First-principles data

vacancy-compensated La-doped Pca2₁ HfO2, La on 6.25% of cation sites and vacancies on 1.56% of O sites, film constrained in plane to the (001) net of the polar phase, biaxially strained by -2%, own lowest-energy orientation, alloy modeled by one Hf30La2O63 SQS
functional: r2SCAN+rVV10
remark: not checked against measurements
minimum pseudocubic lattice parameter: 4.943 Å
intermediate pseudo-cubic cell parameter: 5.158 Å
largest of the three pseudocubic cell lengths: 5.284 Å

antipolar orthorhombic (Pbca) Hf0.5Zr0.5O2 with Er on 6.25% of the cation sites and compensating vacancies on 1.56% of the O sites, clamped to the polar phase's (111) plane at -2% biaxial strain, in its own lowest orientation, one quasi-random Hf15Zr15Er2O63 cell
functional: DFT (PBEsol)
remark: not checked against measurements
minimum pseudocubic lattice parameter: 4.987 Å
intermediate pseudo-cubic cell parameter: 5.052 Å
largest of the three pseudocubic cell lengths: 5.206 Å

Pca2₁ HfO2:N (3.12% anion-site substitution, 1.56% of O sites vacant for charge compensation), clamping: polar-phase (111) plane at 0% biaxial strain, orientation: lowest in energy for this phase, cell: Hf32O61N2
functional: r2SCAN meta-GGA
remark: not checked against measurements
minimum pseudocubic lattice parameter: 5.032 Å
intermediate pseudo-cubic cell parameter: 5.075 Å
largest of the three pseudocubic cell lengths: 5.253 Å

ZrO2, o-phase, Pbca, antipolar, epitaxially strained to the (011) plane of the polar phase at -1% biaxial strain, in its own lowest-energy orientation
functional: r2SCAN meta-GGA
remark: not checked against measurements
minimum pseudocubic lattice parameter: 5.046 Å
intermediate pseudo-cubic cell parameter: 5.093 Å
largest of the three pseudocubic cell lengths: 5.233 Å

tetragonal (P42/nmc) ZrO2 with Sr on 6.25% of the cation sites and Ta on 12.5% of the cation sites, stress-free, one quasi-random Zr26Ta4Sr2O64 cell
functional: DFT-LDA
remark: not checked against measurements; the tetragonal cell is distorted, and is tetragonal only on average
minimum pseudocubic lattice parameter: 5.051 Å
intermediate pseudo-cubic cell parameter: 5.064 Å
largest of the three pseudocubic cell lengths: 5.123 Å

Mg-doped monoclinic Hf0.75Zr0.25O2 (P21/c) with Mg on 6.25% of cation sites and charge-compensating vacancies on 3.12% of O sites, fully relaxed Hf23Zr7Mg2O62 supercell, one special quasi-random structure
functional: DFT (PBEsol)
remark: not checked against measurements
minimum pseudocubic lattice parameter: 5.113 Å
intermediate pseudo-cubic cell parameter: 5.154 Å
largest of the three pseudocubic cell lengths: 5.279 Å

P42/nmc tetragonal HfO2 containing 3.12% scandium and 3.12% vanadium on the metal sites, fully relaxed Hf30ScVO64 supercell, one special quasi-random structure
functional: DFT-LDA
remark: not checked against measurements
minimum pseudocubic lattice parameter: 5.002 Å
intermediate pseudo-cubic cell parameter: 5.004 Å
largest of the three pseudocubic cell lengths: 5.095 Å

Y,H-codoped t-Hf0.5Zr0.5O2 (P42/nmc) with 6.25% Y on the cation sublattice and 3.12% H on the anion sublattice, fully relaxed Hf15Zr15Y2O62H2 supercell, one special quasi-random structure
functional: r2SCAN+rVV10
remark: not checked against measurements
minimum pseudocubic lattice parameter: 5.075 Å
intermediate pseudo-cubic cell parameter: 5.086 Å
largest of the three pseudocubic cell lengths: 5.182 Å

antipolar orthorhombic (Pbca) HfO2 with La on 12.5% of the cation sites and compensating vacancies on 3.12% of the O sites, with the dopants filling adjacent cation planes in turn, normal to the polar phase's a axis, stress-free, Hf28La4O62 cell
functional: DFT-LDA
remark: not checked against measurements
minimum pseudocubic lattice parameter: 5.015 Å
intermediate pseudo-cubic cell parameter: 5.078 Å
largest of the three pseudocubic cell lengths: 5.245 Å

P42/nmc-phase ZrO2 whose cation sites are 12.5% Sc and whose O sites are 3.12% vacant, the vacancies compensating the dopant, film constrained in plane to the (001) net of the polar phase, biaxially strained by -2%, own lowest-energy orientation, alloy modeled by one Zr28Sc4O62 SQS
functional: r2SCAN meta-GGA
remark: not checked against measurements
minimum pseudocubic lattice parameter: 4.972 Å
intermediate pseudo-cubic cell parameter: 5.146 Å
largest of the three pseudocubic cell lengths: 5.198 Å

P42/nmc-phase Hf0.5Zr0.5O2 whose cation sites are 6.25% Ba and whose O sites are 3.12% vacant, the vacancies compensating the dopant, film constrained in plane to the (111) net of the polar phase, biaxially strained by 0%, own lowest-energy orientation, alloy modeled by one Hf15Zr15Ba2O62 SQS
functional: r2SCAN+rVV10
remark: not checked against measurements; the tetragonal cell is distorted, and is tetragonal only on average
minimum pseudocubic lattice parameter: 5.103 Å
intermediate pseudo-cubic cell parameter: 5.171 Å
largest of the three pseudocubic cell lengths: 5.197 Å

tetragonal (P42/nmc) Hf0.5Zr0.5O2 co-doped with Gd on 6.25% and Ge on 3.12% of the cation sites, with compensating vacancies on 1.56% of the O sites, fully relaxed Zr15Hf14Gd2GeO63 supercell, one special quasi-random structure
functional: HSE06 hybrid DFT
remark: not checked against measurements
minimum pseudocubic lattice parameter: 5.092 Å
intermediate pseudo-cubic cell parameter: 5.093 Å
largest of the three pseudocubic cell lengths: 5.172 Å